{"compound": "gas-phase DI channel e⁻ + NH2I → 2e⁻ + NH2⁺ + I", "method": "CCSD(T)//ωB97X-D3(BJ)", "remark": "not checked against measurements", "E_th (thermochemical, 0 K) [eV]": 12.92}
{"compound": "the gas-phase dissociative ionization e⁻ + Mo(CO)2(CNMe) → Mo(CO)2 + CNMe⁺ + 2 e⁻", "system": "CNMe: methyl isocyanide", "method": "CCSD(T)//ωB97X-D3(BJ)", "remark": "not checked against measurements; some of this molecule's thresholds have a large triples correction; a ground state's spin is unsure", "E_th (thermochemical, 0 K) [eV]": 13.81}
{"compound": "gas-phase dissociative ionization e⁻ + B(tBu)Cl2 → BCl2⁺ + tBu + 2 e⁻", "method": "ωB97M-V//ωB97X-D3(BJ)", "remark": "not checked against measurements", "E_th (thermochemical, 0 K) [eV]": 11.40}
{"compound": "gas-phase dissociative ionization e⁻ + AsCl2(NEtMe) → AsCl2⁺ + NEtMe + 2 e⁻", "method": "CCSD(T)//ωB97X-D3(BJ)", "remark": "not checked against measurements", "E_th (thermochemical, 0 K) [eV]": 11.25}
{"compound": "gas-phase dissociative ionization e⁻ + RuMeF → RuMe⁺ + F + 2 e⁻", "method": "ωB97M-V//ωB97X-D3(BJ)", "remark": "not checked against measurements; a ground state's spin is unsure", "E_th (thermochemical, 0 K) [eV]": 12.05}
{"compound": "gas-phase dissociative ionization e⁻ + Sn(OMe)3 → Sn(OMe)2⁺ (rearranged) + OCH3 + 2 e⁻", "method": "r²SCAN-D4//ωB97X-D3(BJ)", "remark": "not checked against measurements", "E_th (thermochemical, 0 K) [eV]": 9.50}
{"compound": "gas-phase dissociative ionization e⁻ + Mo(PMe3)2 → Mo(PMe3)⁺ + PMe3 + 2 e⁻", "method": "PBE0-D3(BJ)//ωB97X-D3(BJ)", "remark": "not checked against measurements", "E_th (thermochemical, 0 K) [eV]": 5.77}
{"compound": "gas-phase dissociative ionization e⁻ + GaMe2(CF3) → GaMe(CF3) + CH3⁺ + 2 e⁻", "method": "r²SCAN-D4//ωB97X-D3(BJ)", "remark": "not checked against measurements", "E_th (thermochemical, 0 K) [eV]": 13.17}
{"compound": "gas-phase reaction e + ZrF3(OH) → OH⁺ + ZrF3 + 2e", "method": "r²SCAN-D4//ωB97X-D3(BJ)", "remark": "not checked against measurements", "E_th (thermochemical, 0 K) [eV]": 18.41}
{"compound": "gas-phase DI channel e⁻ + CBrI3 → 2e⁻ + CI3⁺ + Br", "method": "r²SCAN-D4//ωB97X-D3(BJ)", "E_th (thermochemical, 0 K) [eV]": 9.41}
{"compound": "La⁺ + OH + 2e⁻ product channel in the electron ionization of gas-phase La(OH)", "method": "r²SCAN-D4//ωB97X-D3(BJ)", "remark": "not checked against measurements; an atom's spin-orbit lowering may be too small", "E_th (thermochemical, 0 K) [eV]": 10.73}
{"compound": "the gas-phase dissociative electron attachment e⁻ + HONO → N(OH) + O⁻", "system": "parent molecule: nitrous acid", "method": "CCSD(T)//ωB97X-D3(BJ)", "remark": "not checked against measurements", "E_th (thermochemical, 0 K) [eV]": 4.05}
{"compound": "loss of H⁻ from NHF2 on gas-phase electron attachment to leave neutral NF2", "method": "CCSD(T)//ωB97X-D3(BJ)", "remark": "not checked against measurements", "E_th (thermochemical, 0 K) [eV]": 2.40}
{"compound": "gas-phase dissociative ionization e⁻ + Ga(CH2SiMe3)Cl2 → Ga(CH2SiMe3)Cl⁺ + Cl + 2 e⁻", "method": "r²SCAN-D4//ωB97X-D3(BJ)", "remark": "not checked against measurements", "E_th (thermochemical, 0 K) [eV]": 10.98}
{"compound": "the gas-phase dissociative ionization e⁻ + i-C3F7OCH3 → CH3OC(CF3)2⁺ + F + 2 e⁻", "system": "parent molecule: heptafluoroisopropyl methyl ether", "method": "B2GP-PLYP-D3(BJ)//ωB97X-D3(BJ)", "remark": "this method's mean absolute error is over its lab check's limit", "E_th (thermochemical, 0 K) [eV]": 12.75}
{"compound": "gas-phase dissociative ionization e⁻ + AlH3(NCMe) → AlH2(NCMe) + H⁺ + 2 e⁻", "system": "NCMe: acetonitrile", "method": "ωB97M-V//ωB97X-D3(BJ)", "remark": "not checked against measurements", "E_th (thermochemical, 0 K) [eV]": 16.86}